Calculated properties

r2SCAN run on ZrTi6N7 (C2/m), -1.6% biaxial strain in the (001) plane finished: maximum first-shell Ti–neighbour separation r_max = 2.174 angstrom, εzz (z normal to the (001) plane) = 1.051 %
HSE06@PBE run on H2CdGeO4 (Pm, No. 6), -1% (001) biaxial strain finished: calculated Eg (direct) = 3.242 eV